Computed values

We ran HSE on a (001)-oriented orthorhombic Sr2Rh3Sb4 surface in Fmmm, orthorhombic (19.9 Å film) and found that its DOS near E_F (about ±0.2 eV) is 0.398 states/eV per atom.
When a neutral Co-on-Fe antisite in FeCo3Pt4 in I4/mmm (32-atom cell, from the pure elements) is calculated with GGA-PBEsol, the formation energy is 0.3 eV.
We ran optB88-vdW on the (100) surface of Nb8Mn in I4/mmm (19.3 Å film) and found that its DOS near E_F (about ±0.2 eV) is 1.076 states/eV per atom.
Measurements on SrAl4O7 (C2/c) find an optical gap of 5.11 eV (powder, doped with 15% Dy3+, combustion synthesis, UV absorption). When a Hf substitutional on Sr in monoclinic SrAl4O7 in C2/c, monoclinic (1 in 4) is calculated with PBE0 (remark: doubtful: the moment doesn't fit the electron count, so bands are partly filled on this k-mesh), the computed largest spacing between adjacent energy levels near the Fermi level is 4.088 eV, the computed gap between the highest occupied and lowest unoccupied levels is 0.000 eV, the net magnetic moment of the simulation cell (spin only) is 1 Bohr magnetons and the largest on-site spin moment is 0.420 Bohr magnetons.
When Ni4Au3In3 in P2/m is calculated with r²SCAN, the unit-cell edge length a is 5.235 Å, the cell length b is 4.114 Å, the c lattice constant is 7.758 Å, the volumetric mass density is 11.68 g/cm3, the nearest-neighbor distance averaged over all atoms is 2.592 Å and the β (conventional cell) is 95.25 deg.
We ran TM on Zn substituting for Ni in MnNiN2 in I-42d (1 in 8) (remark: doubtful: it includes the strain energy of another functional's geometry) and found that its energy of substitution is 0.1 eV.
We ran r²SCAN on Mg2Au9Zn in P4/mmm and found that its unit-cell edge length a is 4.077 Å and its c lattice constant is 12.31 Å.
We ran r2SCAN+D3(BJ) on a neutral Hf-site vacancy (site 5 of 5) in trigonal HfSSe in P3m1, trigonal (45-atom cell, from the pure elements) and found that its formation energy is 7.9 eV.
When Cd substituting for In in InSn3 in I4/mmm (1 in 9) is calculated with HSE, the energy of substitution is 0.1 eV.
When undoped MgSe (zinc blende, F-43m) is measured, the band gap is 4.05 eV (300 K). When a Re substitutional on Mg in zinc-blende MgSe in F-43m, cubic (1 in 27) is calculated with LC-ωPBE (remark: doubtful), the computed largest spacing between adjacent energy levels near the Fermi level is 5.491 eV and the computed gap between the highest occupied and lowest unoccupied levels is 5.491 eV.
We ran r²SCAN on a Zn substitutional on Cu in orthorhombic Cs4Cu2SbBi in Amm2, orthorhombic (25% Zn) and found that its net magnetic moment of the simulation cell (spin only) is 0.989 Bohr magnetons and its largest on-site spin moment is 0.094 Bohr magnetons.
We ran r²SCAN on a (110)-oriented tetragonal Sc5Ni4Zn surface in P4/mmm, tetragonal (6.7 Å film) and found that its WF is 3.6 eV.
We ran GGA-PBEsol on a neutral Ge interstitial in trigonal V10Ge7 in P-31m, trigonal (34-atom cell, V-rich) and found that its formation energy is 1.7 eV.
We ran SevenNet-0+D3(BJ) (machine-learned potential) on Zn4Se2TeS in Pm and found that its mixing enthalpy with respect to R3m Zn2SeTe and R3m Zn2SeS is 18.16 meV/atom.
We ran SevenNet-l3i5 (machine-learned potential) on monoclinic Fe4B3 in C2/c, monoclinic and found that its ΔH_f is -0.4 eV per atom.
We ran HSE on monoclinic In2S2Se in C2/c, monoclinic and found that its unit-cell edge length a is 11.63 Å, its cell length b is 6.678 Å, its c lattice constant is 7.220 Å, its volumetric mass density is 5.324 g/cm3, its nearest-neighbor distance averaged over all atoms is 2.586 Å and its β (conventional cell) is 124.0 deg.